Calculated properties

rock-salt titanium(IV) carbide (Fm-3m) by PBEsol => density of electronic states g(E) within roughly 0.4 eV on either side of the Fermi level 0.163 states/eV per atom, isotropically averaged Drude plasma energy 3.583 eV, directionally averaged resistivity–mean free path product 23.62 10⁻¹⁶ Ω m²
LiNO3 (R-3c) by PBE+D3 => average volume per atom 9.8 Å³/atom